* uncharged 180° domain wall in an NbOI2-type monolayer of NbOClI (Cl and I on alternate bridges, with the metals paired across Cl), started within a pair of chains, two walls per 4 cells: r2SCAN+rVV10 (remark: not checked against measurements; the wall may be at a saddle, and functionals differ widely) domain wall energy (negative if stripe domains are favored) 0.95 meV/Å, DW width, steepest-gradient estimate between rows 3.1 Å, ratio of the peak polar displacement between domain walls to that of the monodomain layer 1
* HfO<sub>2</sub> on InGa<sub>3</sub>Zn<sub>2</sub>O<sub>8</sub> (both amorphous), In atom (bonded to 3 O at 2.04 to 2.13 Å and 1 N at 2.31 Å; bonded to the added N; 5.9 Å into the amorphous InGa3Zn2O8 from the other interface) at an O vacancy with added N (charge +1; 6.7 Å into the amorphous InGa3Zn2O8 from the interface) in a stack: PBEsol ΔSCF on HSE06 geometries (remark: atoms' shifts narrowly missed their lab check; one small model of the interface; includes a wider rearrangement of the stack) In 3d chemical shift from the average binding energy in the bulk-like region of the amorphous InGa<sub>3</sub>Zn<sub>2</sub>O<sub>8</sub> in the absence of the defect 0.24 eV, initial-state contribution to the In 3d core-level shift relative to the mean line position inside defect-free amorphous InGa<sub>3</sub>Zn<sub>2</sub>O<sub>8</sub> 0.36 eV, final-state term in ΔE<sub>B</sub>(In 3d), taking the interior mean of the defect-free amorphous InGa<sub>3</sub>Zn<sub>2</sub>O<sub>8</sub> as zero -0.12 eV
* bare amorphous HfO2, O atom (in C2H3O2; bonded to C; accepting an H bond from O) of reacted acetic acid (split into C2H3O2 (on Hf) and H (on O)), coverage 0.84 per nm²: HSE06 ΔSCF on r2SCAN+rVV10 geometries (remark: its lab check passed, but had no case like this; one small patch, and a learned potential made the glass; other products may be lower) BE(O 1s) relative to E<sub>vac</sub> of the surface prior to adsorption (single-line experimental calibration) 536.93 eV, O 1s core-level shift with respect to the substrate line 1.31 eV
* α-cristobalite SiO<sub>2</sub>(101) surface with 4.9 single silanol groups per nm², band of the bend of OH bonded to Si (one mode per cell) at the reacting site before the step Hf-O-H* + GaMe3 → Hf-O-GaMe2* + CH4 (earlier: HfCl4 binds at O-H and loses Cl as HCl, then H2O replaces the grafted group's Cl with OH, releasing HCl (three times)), 1.6 nm² per periodic cell: r2SCAN+rVV10 (remark: such values missed their lab check in r2SCAN+rVV10) band position (harmonic approximation) 1087 cm^-1, ω<sub>harm</sub> (D in place of H) 808 cm^-1
* the reaction CH3C(O)2CHC(CH3)O* → CH3C(O)2CHC(CH2)O* + H* on Rh(100): harmonic transition-state theory on r2SCAN+rVV10//rev-vdW-DF2 (remark: the same calculation in rev-vdW-DF2 missed its lab check on barriers) log10 of the forward rate constant in s⁻¹ at 200 °C 11.9, log10 of the forward rate constant in s⁻¹ at 300 °C 12.0, log10 of the forward rate constant in s⁻¹ at 400 °C 12.0, log10 of the reverse reaction rate per site in s⁻¹ at unit coverages and 300 °C 6.1
* adsorbate-free Al (111) facet, Co atom (in C11H10Co2O5; bonded to 5 C, and to Al of the surface) of the adsorbed product of the step CCTBA → CO* + C11H10Co2O5* (CCTBA dissociates at its Co-C bond), adsorbed at a surface density of 0.91 × 10¹⁴ per cm²: RPBE ΔSCF on r2SCAN+rVV10 geometries (remark: not checked against measurements; the product may have lower forms; less sure for a transition metal in a compound) core-level Co 2p3/2 binding-energy shift (relative to Co bonded to 5 C and Co in gaseous CCTBA, after adding the adsorbate-free surface's work function) -2.36 eV
* amorphous In-Zn oxide (In:Zn = 5:1), O atom (of a hydroxyl; neighbours Zn at 2.04 Å (which has 4 O), In at 2.20 Å (6 O), Zn at 2.25 Å (4 O); H at 0.965 Å; 0.97 Å from the defect) at interstitial H (charge +1; as a hydroxyl; nearest metals Zn at 2.6 Å, In at 2.7 Å, Zn at 2.8 Å, In at 2.9 Å and In at 3.2 Å), 1 eV broadening, energy scale calibrated to ZnO's measured peak: LAK with a full core hole on r2SCAN geometries (remark: not checked against measurements; a learned potential made the glass) absolute height of the 1st of 3 peaks in the oxygen K-edge absorption spectrum 1.43 Mb, peak absorption cross section at the oxygen K edge (2nd peak out of 3) 0.83 Mb, O K-edge XANES intensity at the top of peak 3 of 3 (as a cross section) 0.44 Mb
* Os (osmium) (P6<sub>3</sub>/mmc), vacancy-assisted Cr migration, substituting for Os, as a complex with a vacant Os site: PBEsol on r2SCAN geometries (remark: the same calculation in r2SCAN missed its lab check on differences between solutes) Q with thermal equilibrium vacancies 6.57 eV, activation energy for diffusion with a frozen-in vacancy concentration 3.09 eV